{"formula": "single Ta adatom on bare CoSi2(111), ending in a Si-Co-Si trilayer", "xc": "RPBE", "remark": "the same calculation in r2SCAN+rVV10 missed its lab check on metal adatoms", "adatom adsorption energy E_ads (gas-phase atom as zero, negative if bound) [eV]": -7.509}
{"formula": "the reaction Al(N(CH3)2)2(dmap)* → Al(N(CH3)2)(dmap)* + N(CH3)2* on Al-terminated Ni2Al3(10-11)", "case": "dmap: 1-dimethylamino-2-propoxide", "xc": "r2SCAN+rVV10//rev-vdW-DF2", "remark": "the same calculation in rev-vdW-DF2 missed its lab check; the barrier may be far too high, as the path may not begin at the reactant's lowest pose", "activation energy from the adsorbed reactant [eV]": 1.08, "E_a,app (from the gas-phase reactant) [eV]": -2.11}
{"formula": "Cl* on Si-terminated Mo3Si(110) pre-covered with 4.4 Cl nm⁻²", "case": "A = 1.35 nm²", "xc": "rev-vdW-DF2", "remark": "this method missed its lab check on clean surfaces", "adsorption energy ΔE_ads (exothermic negative) [eV]": -3.40, "change in adsorption energy relative to the clean surface (positive = weaker binding) [eV]": -0.05}
{"formula": "hexagonal La2O3", "sg": "P-3m1", "case": "F on O's site next to a vacancy of La, charge -3, spin 1/2, on the O site with 4 La at a mean 2.39 Å, about Cs symmetry", "xc": "DD-PBE0 on HSE06 geometries", "N↑ − N↓ summed over all F atoms [electrons]": 0.06, "N↑ − N↓ summed over all La atoms [electrons]": 0.50, "N↑ − N↓ summed over all O atoms [electrons]": 0.44}